Calculated properties

Cr2MnP3 (P-3m1) by SevenNet-0 (machine-learned potential) (remark: doubtful: it relaxed to a cell whose proportions differ from the given one's by over 8%) → volume 12.1 Å^3/atom
RuCoSi4 (P4/mmm) by r²SCAN+rVV10 → calculated energy band gap 0.00 eV